Computed values

crystal & symmetry & theory & remark & formation energy referenced to the C2/m phases of Bi$_{2}$Te$_{2}$O$_{7}$ and Sb$_{2}$Te$_{2}$O$_{7}$ [meV per atom] \\
\hline
BiSbTe$_{2}$O$_{7}$ & No. 5 & r²SCAN & doubtful: the cell and its end members may not have kept one structure & -6.421 \\